DFT results

tetragonal Al$_4$CuTi (I4/mmm), Ge-on-Al substitution (Ge$_{\mathrm{Al}}$), with 25% germanium / DFT (r2SCAN) / density of states within about 0.4 eV of the Fermi level 0.466 states/eV per atom
Hf$_3$Se$_8$Ta, 2D sheet / DFT (r2SCAN) / density of states within about 0.4 eV of the Fermi level 0.304 states/eV per atom
tetragonal Ca$_5$Ge$_3$ (I4/mcm), Al-on-Ge substitution (Al$_{\mathrm{Ge}}$) (9-fold site), 1-in-12 replacement / hybrid DFT (HSE06) / density of states within about 0.4 eV of the Fermi level 0.314 states/eV per atom
rhombohedral Ag$_2$CuMg$_4$ (R-3m), neutral Ag vacancy defect (Vac$_{\mathrm{Ag}}$), 28-atom supercell / DFT (PBEsol) / density of states within about 0.4 eV of the Fermi level 0.336 states/eV per atom
hexagonal In$_2$MgP$_2$ (P6$_3$/mmc), Si-on-P substitution (Si$_{\mathrm{P}}$), 1-in-16 replacement / hybrid DFT (HSE06) / density of states within about 0.4 eV of the Fermi level 0.108 states/eV per atom
tetragonal Au$_4$La$_3$Sr (P4/mmm), neutral Sr antisite on the La site (Sr$_{\mathrm{La}}$) (site 3 of 3), 32-atom supercell / AM05 / density of states within about 0.4 eV of the Fermi level 0.776 states/eV per atom
Co5Ni3Ag2 (P3m1) / r²SCAN+rVV10 / density of states within about 0.4 eV of the Fermi level 0.764 states/eV per atom / spin polarisation near the Fermi level -64.37 % / largest spin moment on one atom 1.941 μB
D022 NbPd$_3$ (I4/mmm), Zr-on-Pd substitution (Zr$_{\mathrm{Pd}}$) (site 1 of 2), 1-in-27 replacement / r²SCAN-L / density of states within about 0.4 eV of the Fermi level 0.571 states/eV per atom
D019 InTi$_3$ (P6$_3$/mmc), Bi-on-In substitution (Bi$_{\mathrm{In}}$), 1-in-6 replacement / r²SCAN+SOC / density of states within about 0.4 eV of the Fermi level 1.080 states/eV per atom
rhombohedral C$_5$NbTa$_2$V$_2$ (R-3m), Ge-on-C substitution (Ge$_{\mathrm{C}}$) (next to 3 Nb and 3 V), 1-in-20 replacement / r²SCAN+D3(BJ)+SOC (remark: doubtful: the cells may differ in a second way, such as a distortion that only some of them made, so their differences needn't come from the stated change) / density of states within about 0.4 eV of the Fermi level 0.346 states/eV per atom
epsilon-NTi$_2$ (P4$_2$/mnm) / HSE12 / density of states within about 0.4 eV of the Fermi level 0.312 states/eV per atom
orthorhombic Al$_4$CrHf (Pmma), Sc-on-Hf substitution (Sc$_{\mathrm{Hf}}$), with 12.5% scandium / BLYP / density of states within about 0.4 eV of the Fermi level 0.575 states/eV per atom / spin polarisation near the Fermi level -7.92 % / net spin moment of the cell 8.804 μB / largest spin moment on one atom 1.278 μB
tetragonal Au$_2$Cu$_2$Sn (P4/mbm) / optB86b-vdW / density of states within about 0.4 eV of the Fermi level 0.275 states/eV per atom
hexagonal Sc$_3$Sn$_5$ (P-62m) / DFT (r2SCAN) / density of states within about 0.4 eV of the Fermi level 0.706 states/eV per atom
monoclinic Ge$_4$NbNi$_3$Ti$_4$ (Pm), Pd-on-Ni substitution (Pd$_{\mathrm{Ni}}$) (3-fold site), 1-in-6 replacement / r²SCAN+rVV10 / density of states within about 0.4 eV of the Fermi level 0.654 states/eV per atom
Fe2GaAl (Pm-3m), Ge substituting for Ga (site 1 of 2), 1 in 8 / DFT (r2SCAN) (remark: doubtful: the run may have ended in a false, metastable or unconverged electronic or spin state) / density of states within about 0.4 eV of the Fermi level 1.026 states/eV per atom / spin polarisation near the Fermi level -70.97 % / net spin moment of the cell 34.74 μB / largest spin moment on one atom 2.385 μB
orthorhombic Al$_3$GaLa$_2$Pd$_4$ (C222) / DFT (r2SCAN) / density of states within about 0.4 eV of the Fermi level 0.613 states/eV per atom
CoNi4Cu3 (P3m1) / hybrid DFT (HSE06) / density of states within about 0.4 eV of the Fermi level 0.290 states/eV per atom / spin polarisation near the Fermi level -20.41 % / largest spin moment on one atom 2.118 μB
rhombohedral NiPd$_3$Sb$_8$ (R-3), neutral C at an interstitial site (C$_{\mathrm{i}}$), 24-atom supercell / r²SCAN+SOC / density of states within about 0.4 eV of the Fermi level 0.367 states/eV per atom
hexagonal Ga$_3$PdSr$_2$ (P-6m2), neutral Ga antisite on the Pd site (Ga$_{\mathrm{Pd}}$), 24-atom supercell / DFT (r2SCAN) / density of states within about 0.4 eV of the Fermi level 0.539 states/eV per atom
monoclinic AgAu$_6$Zr (C2/m) / DFT (r2SCAN) / density of states within about 0.4 eV of the Fermi level 0.376 states/eV per atom
tetragonal Sr$_4$Zn (I4/mmm) / AM05 / density of states within about 0.4 eV of the Fermi level 0.899 states/eV per atom
tetragonal Ir$_2$PtRh (P4/mmm), neutral Pt antisite on the Ir site (Pt$_{\mathrm{Ir}}$), 32-atom supercell / WC / density of states within about 0.4 eV of the Fermi level 1.313 states/eV per atom
orthorhombic Ga$_3$PdSc$_4$ (Pmm2), Nb-on-Sc substitution (Nb$_{\mathrm{Sc}}$) (next to 7 Ga), 1-in-16 replacement / DFT (r2SCAN) / density of states within about 0.4 eV of the Fermi level 0.704 states/eV per atom